First-principles data

aqueous species BaBr(H2O)8⁺, capped square antiprismatic, singlet by B3LYP-D4/C-PCM with 12 explicit outer waters → Ba–Br bond length (avg.) 3.690 angstrom, average Ba–O distance to the coordinated water molecules 2.884 angstrom, number of hydrogen bonds accepted from the solute by outer-shell water molecules 13, number of hydrogen bonds accepted from outer-sphere water molecules 7